DFT results

crystal; space group; theory; volume [Å3/atom]
BiSbTe3; P2/m, monoclinic; PBE+D3(BJ); 32.5